DFT results

S incorporated on the P sublattice in CaFeIrP₂ [I-4m2] (1 of 10 replaced) was studied in PET-OMat-S (machine-learned potential), where its substitutional energy equals 0.78 eV.
Within WC, GaHfSc₂ (110) [P4/mmm] (4.5-Å-thick slab) is found to have a workfunction of 3.61 eV.
P incorporated on the O sublattice in antiperovskite Ba₃OSn (1 of 8 replaced) was studied in MACE-MPA-0+D3(BJ) (machine-learned potential), where its substitutional energy equals 5.01 eV.
In₂N₄SSeTi₈ [Imm2] was studied in PET-OMAD-S (machine-learned potential), where its bulk modulus equals 147 GPa.
Within MACE-MPA-0 (machine-learned potential), Al₆Co₂Rh₃Ru [Pmm2] is found to have a Hill shear modulus of 115.7 GPa, an E_Hill of 290.2 GPa, an ω_max(Γ) of the simulation cell of 376.9 cm-1, a Voigt-Reuss-Hill Poisson ratio ν_VRH of 0.255, a longitudinal sound velocity vl (polycrystalline) of 6.899 km s⁻¹ and an isotropic aggregate VS of 3.959 km s⁻¹.
Within HSE, kagome FeGe (10-11) (10.6-Å-thick slab) (remark: doubtful: it includes the strain energy of another functional's geometry) is found to have a surface energy γ of 1.81 J m-2.
Within vdW-DF-C09, the (10-10) surface of LaAg3Zn2 [P63/mmc] (3.9 Å film) (remark: doubtful: it includes the strain energy of another functional's geometry) is found to have a surface energy γ of 1.44 J m-2.
Within HSE, Br substituting for Te (site 4 of 4) in HgZn3Te4 [R3m] (1 in 16) is found to have a calculated maximum gap around the Fermi energy of 0.813 eV and a calculated E_gap (HOMO-LUMO) of 0.000 eV.